r2SCAN meta-GGA predicts that the Co_Zn defect in wurtzite zinc monoxide (charge-neutral, N↑ − N↓ = 3) has a distance from Co to O (the 3 nearest O) of 1.97 Å, a stretching force constant between Co and O (the 3 nearest O) of 6.2 eV/Å², a distance from Co to O (the 4th nearest O) of 1.98 Å and a stretching force constant between Co and O (the 4th nearest O) of 5.6 eV/Å².